[DFT (r2SCAN)] SnV₂ in #139, (101) surface plane, 12.1 Å film: surface formation energy = 2.04 J m-2
[r2SCAN+rVV10] Al₅In₃P₆As₂ in #6, Hf-for-In substitution (Hf_In) (site 2 of 3), 1 in 6 (remark: doubtful: it includes the strain energy of another functional's geometry): ΔE_sub = 0.45 eV
[AM05] WSc₆Sb₂ in #157, neutral Sb on the Sc site (Sb_Sc) (12-fold site), 27-atom cell: theoretical E_LUMO − E_HOMO = 0.000 eV
[PET-OMat-S (machine-learned potential)] Al₅Ir₄Ta in #123: Hill-averaged shear modulus GH = 106.6 GPa, Young's modulus E in the Hill approximation = 273.0 GPa, C11 = 364.2 GPa, C12 = 119.5 GPa, C13 = 154.1 GPa, C33 = 286.0 GPa
[DFT (LDA)] Nb₄BaO₆ in #123, Pb-for-Nb substitution (Pb_Nb) (5-fold site), 1 in 16 (remark: doubtful: it includes the strain energy of another functional's geometry): ΔE_sub = 5.35 eV
[vdW-DF-cx] L12 TiPt3 in Pm-3m: mean density of states in a window of roughly ±0.4 eV centred on EF = 0.722 states/eV per atom
[PET-OMat-S (machine-learned potential)] Ir₂LaMg₄ in #136: E_f = -0.42 eV per atom
[DFT-PBEsol] Zn₉Sc₂Ca in #12, neutral Zn on the Sc site (Zn_Sc), 36-atom cell, from the pure elements: formation energy E_f = 1.07 eV
[DFT-PBEsol] NbTa₂HfC₄ in #160, (112̄0) surface plane, 4.8 Å film: surface formation energy = 3.79 J m-2
[MS0] SnGe₂STe₂ in #156, neutral vacancy on the Sn sublattice (V_Sn), 24-atom cell, from the pure elements (remark: doubtful: it includes the strain energy of another functional's geometry): formation energy E_f = 0.73 eV
[MACE-MPA-0 (machine-learned potential)] Th2NBiO in I-4m2 (remark: without LO-TO splitting): highest phonon wavenumber at q = 0 (without LO–TO splitting) = 419 cm-1
[DFT (r2SCAN)] ScBi2S4Cl in C2/m, (010) surface, 7.8 Å film: VBM depth below vacuum = 6.56 eV
[DFT-PBEsol] Hg₂Rb₄O in #12, (110) surface plane, 12.4 Å film: workfunction = 1.86 eV
[r2SCAN+rVV10] Ru2AlP in Cmcm, (100) surface, 4.6 Å film: mean density of states in a window of roughly ±0.2 eV centred on EF = 0.704 states/eV per atom
[DFT (r2SCAN)] Si₂CN₄ in #41, Rh-for-Si substitution (Rh_Si), 12.5% Rh: net spin magnetization integrated over the cell = 1 μ_B, maximum site-projected spin moment = 0.387 μ_B
[HSE12] V4MoPt5 in P4/mmm: theoretical band gap = 0.00 eV
[DFT (r2SCAN)] RaFAt in #129: E_f = -3.14 eV per atom
[DFT (LDA)] MoAs₂ in #36, neutral vacancy on the Mo sublattice (V_Mo), 36-atom cell: mean density of states in a window of roughly ±0.4 eV centred on EF = 0.331 states/eV per atom
[mBEEF] Pd₈Mn in #139, (110) surface plane, 11.6 Å film: magnetic moment per atom = 0.76 μB per atom
[DFT-PBEsol] Zr₈C₅N₃ in #166, S-for-C substitution (S_C) (site 2 of 3), 1 in 10: ΔE_sub = -0.31 eV
[DFT (r2SCAN)] MgCdZn4S6 in R3, Hg substituting for Cd, 1 in 4: unit-cell edge length a = 6.747 Å, lattice constant c = 19.18 Å, avg. dopant–NN distance (4 neighbors) = 2.533 Å, relative change in mean atomic volume = 0.085 %
[hybrid DFT (HSE06)] Ni₄TiMg in #216, neutral vacancy on the Mg sublattice (V_Mg), 24-atom cell, from the pure elements (remark: doubtful: it includes the strain energy of another functional's geometry): formation energy E_f = 2.08 eV
[DFT-PBEsol] ZnCaPH in #166, (112̄0) surface plane, 9.9 Å film: VBM depth below vacuum = 3.98 eV
[DFT (LDA)] AlLiTe₂ in #122, (110) surface plane, 20.2 Å film: VBM depth below vacuum = 5.87 eV
[r2SCAN+D3(BJ)-ATM+SOC] Mg2Zn3S4Se in Cm (remark: doubtful: it includes the strain energy of another functional's geometry): E_f = -1.24 eV per atom
[r2SCAN+D3(BJ)] SnNbTeS₂Se in #8: average nearest-neighbor distance for sulfur atoms = 2.424 Å, average nearest-neighbor distance for tellurium atoms = 2.813 Å
[r2SCAN+rVV10] V₂NiO₆ in #38, (010) surface plane, 8.0 Å film: surface formation energy = 0.67 J m-2
[hybrid DFT (HSE06)] Zr₂HfS₃Se₃, As-for-S substitution (As_S) in a sheet, 1 in 12: theoretical widest band gap in the vicinity of the Fermi level = 1.200 eV, theoretical E_LUMO − E_HOMO = 0.000 eV
[hybrid DFT (HSE06)] CoIr in #141, (001) surface plane, 5.6 Å film (remark: doubtful: it includes the strain energy of another functional's geometry): surface formation energy = 2.29 J m-2
[DFT-PBEsol] Sr3Mn2O7 in I4/mmm, Re substituting for Mn, 1 in 8 (remark: not the ground state): ΔE_sub = -0.38 eV
[DFT (r2SCAN)] Pt₂RuTa in #123: unit-cell edge length a = 3.861 Å, lattice constant c = 4.053 Å
[rVV10] PtSn₂S₆ in #12: E_f = -0.51 eV per atom